{"compound": "Cs2Pd3Se4", "space_group": "Fmmm, orthorhombic", "method": "PBEsol", "lowest optical phonon at the zone centre (negative if imaginary) [cm⁻¹]": 46.64}
{"compound": "HfZrTi2N4", "space_group": "Pmm2, orthorhombic", "method": "PBEsol", "lowest optical phonon at the zone centre (negative if imaginary) [cm⁻¹]": 151.3, "electron-phonon coupling constant λ": 0.324, "electrons' mean free path at 300 K [nm]": 9.602}
{"compound": "RaSrBr4", "space_group": "R-3m", "system": "+1% biaxial strain in the (0001) plane", "method": "PBEsol", "lowest optical phonon at the zone centre (negative if imaginary) [cm⁻¹]": 41.34, "mean electronic relative permittivity": 3.373, "long-wavelength refractive index (mean over directions)": 1.837, "birefringence (extraordinary less ordinary index)": -0.003}
{"compound": "AgPN2", "space_group": "I-42d, tetragonal", "system": "at 4 gigapascals", "method": "r2SCAN", "lowest optical phonon at the zone centre (negative if imaginary) [cm⁻¹]": 101.6, "mean electronic relative permittivity": 5.504, "long-wavelength refractive index (mean over directions)": 2.346, "birefringence (extraordinary less ordinary index)": -0.058}